Crystal & Symmetry & Case & Theory & Remark & Result \\
\hline
Ga4Pd3Pt & R3 & neutral missing Pt atom (V_Pt), 32-atom cell & HSE06 & - & average DOS within approximately ±0.4 eV of the Fermi level 0.239 states/eV per atom \\
Y4RuIr2 & R-3m & neutral Y-on-Ir antisite, 28-atom cell & r2SCAN & - & average DOS within approximately ±0.4 eV of the Fermi level 0.560 states/eV per atom \\
Ti2CSi MAX phase & - & Bi dopant on a Si site (Bi_Si), 1 in 8 & HSE06 & - & average DOS within approximately ±0.4 eV of the Fermi level 0.317 states/eV per atom \\
In2RhIr & P4/mmm & neutral Rh-on-In antisite (Rh_In), 32-atom cell & r2SCAN & - & average DOS within approximately ±0.4 eV of the Fermi level 0.489 states/eV per atom \\
CoZrMg & Cmcm & neutral missing Co atom (V_Co), 36-atom cell & PBEsol & - & average DOS within approximately ±0.4 eV of the Fermi level 0.762 states/eV per atom \\
Cu3As2O8 & P-1 & - & PBEsol & not the ground state; doubtful: the moment doesn't fit the electron count, so bands are partly filled on this k-mesh & average DOS within approximately ±0.4 eV of the Fermi level 0.268 states/eV per atom; spin polarization near the Fermi level 12.24 %; max. atomic spin moment ms 0.538 μ_B \\
CuAg2O & C2/m & - & HSEsol & - & average DOS within approximately ±0.4 eV of the Fermi level 0.129 states/eV per atom \\
SrPd4Bi2 & P42/mnm & - & r2SCAN & - & average DOS within approximately ±0.4 eV of the Fermi level 0.510 states/eV per atom \\
Ni2Rh2Pd & Immm & - & r²SCAN+rVV10 & - & average DOS within approximately ±0.4 eV of the Fermi level 1.253 states/eV per atom; spin polarization near the Fermi level -27.85 %; max. atomic spin moment ms 0.967 μ_B \\
ordered BaMg0.5Zn1.5Si2 & P-4m2 & - & r²SCAN+SOC & - & average DOS within approximately ±0.4 eV of the Fermi level 0.228 states/eV per atom \\
SnLaMg & P-62m & - & r2SCAN & - & average DOS within approximately ±0.4 eV of the Fermi level 0.731 states/eV per atom \\
MgPtNiAl & F-43m & neutral Pt vacancy, 32-atom cell & LDA & - & average DOS within approximately ±0.4 eV of the Fermi level 0.425 states/eV per atom \\
NbTiZrN3 & I4mm & - & optB88-vdW & - & average DOS within approximately ±0.4 eV of the Fermi level 0.394 states/eV per atom \\
W11NbTa4 & P-4m2 & neutral missing Ta atom (V_Ta) (next to 8 W), 32-atom cell & PBEsol & - & average DOS within approximately ±0.4 eV of the Fermi level 0.581 states/eV per atom \\
MgPbSnS3 & P3m1 & Ag substituting for Sn (site 1 of 2), 1 in 8 & PBEsol & - & average DOS within approximately ±0.4 eV of the Fermi level 0.168 states/eV per atom \\
CuCa2O3 & Immm & La dopant on a Ca site (La_Ca), 1 in 10 & r²SCAN+SOC & - & average DOS within approximately ±0.4 eV of the Fermi level 0.173 states/eV per atom \\